{"formula": "aqueous OH⁻ cleavage of the Si-Sb bond of the SiF3-SbH2 cluster, a model of antimony-doped silicon", "case": "3 added explicit waters, c(etchant) = 1 mol/L, along the associative path", "xc": "LC-ωPBE-D3(BJ)/SMD//B3LYP-D4", "remark": "this method missed its lab check", "Gibbs energy of activation at 25 °C taken as the largest increase from the reactants or any preceding minimum [kJ/mol]": 44.1, "log10 of the reaction rate per bond in 1/s from the Eyring equation at 25 °C with 1 M etchant": 5.1}